Task: estimate the r2SCAN meta-GGA result for nickel titanium niobium nitride (NiTi2NbN5) (Cm).
Answer: theoretical Eg 0.75 eV

Q: What does r2SCAN meta-GGA give for MgV2TcO6 (R3)?
A: The maximum on-site magnetic moment is 1.51 μ_B, the spontaneous magnetization is 0.11 T, the magnitude of the spin polarization at the Fermi level is 100 % and the energy gain of the FM state over the most stable alternative spin configuration is -176.2 meV per magnetic atom.

Task: estimate the r2SCAN meta-GGA result for Mg2Fe2SnRu2O12 (C2/m).
Answer: average volume per atom 10.8 Å3/atom

Q: What does r2SCAN+U+rVV10 give for MnI2Cl8 (P42/n)?
A: The net spin moment is 0.00 Bohr magnetons per atom.

Q: What does r2SCAN meta-GGA give for Ba2TiVO6 (I41/amd)?
A: The mass density is 6.21 g/cm3, the decomposition energy ΔEd (compound minus competing phases) is 45 meV per atom and the crystal binding energy relative to isolated atoms is 6.22 eV atom⁻¹.

Q: What does r2SCAN+U+rVV10 give for Fe3TeI4 (P2_13) (remark: the magnetic order is undecided)?
A: The net spin moment is 0.00 Bohr magnetons per atom.

Q: What does r2SCAN+rVV10 fit to orders, Monte Carlo give for VSI (C2/m) (remark: from a model that lacks a coupling along its rows)?
A: The T_ord (fit to magnetic orders) is 227 K.

Q: What does r2SCAN meta-GGA give for silver molybdenum oxide (Ag4MoO4) (P2/c) (no spin)?
A: The formation energy from the elements is -1.00 eV atom⁻¹.

Task: estimate the r2SCAN meta-GGA result for LiFeRhSn intermetallic (F-43m).
Answer: mass density 7.95 g/cm3, crystal binding energy relative to isolated atoms 4.05 eV atom⁻¹ and density of states at the Fermi level 0.491 per eV per atom

Task: estimate the r2SCAN+rVV10 result for silver indium zirconium telluride (AgInZrTe4) (Pm) (no spin).
Answer: average volume per atom 32.4 Å3/atom

Q: What does r2SCAN+rVV10 give for MoSiO5 (P21)?
A: The mass density is 3.54 g/cm3, the decomposition energy ΔEd (compound minus competing phases) is 50 meV per atom and the crystal binding energy relative to isolated atoms is 6.04 eV atom⁻¹.

Task: estimate the r2SCAN+rVV10 result for MnCoAsF (P4/nmm).
Answer: mass density 6.58 g/cm3, decomposition energy ΔEd (compound minus competing phases) 188 meV per atom, crystal binding energy relative to isolated atoms 4.19 eV atom⁻¹ and density of states at the Fermi level 0.33 per eV per atom